DFT results

C [Fd-3m], F interstitial, charge state -1 by HSE06 (remark: from a small supercell, whose images affect the defect strongly) -> d(F–C) to the closest C atom 1.27 angstrom, separation of fluorine from its 2nd nearest neighbouring carbon atom 1.65 angstrom, separation between fluorine and its 3rd closest neighbouring carbon atom 1.92 angstrom, F–C distance (4th to 5th nearest C atoms) 1.98 angstrom